DFT results

| Formula | System | Theory | Remark | Reaction enthalpy at 298 K [eV] |
|---|---|---|---|---|
| reaction Ru(EtCp)(dmpd)(g) + 28 H2O(g) → Ru(s) + 14 CO2(g) + 38 H2(g) | dmpd: 2,4-dimethylpentadienyl | ωB97M(2) with measured sublimation enthalpies | the same calculation in ωB97M-V missed its lab check | 11.98 |
| reaction 3 MoO2F2(g) + 4 CO(g) → Mo(s) + 2 MoOF3(g) + 4 CO2(g) | - | CCSD(T) with measured sublimation enthalpies | - | -1.51 |
| the reaction Rh(C2H4)2(acac)(g) → Rh(s) + CH2CO(g) + 2 C2H4(g) + C2H2(g) + CO(g) + 3/2 H2(g) | acac: acetylacetonate | ωB97M(2) with measured sublimation enthalpies | the same calculation in ωB97M-V missed its lab check | 4.71 |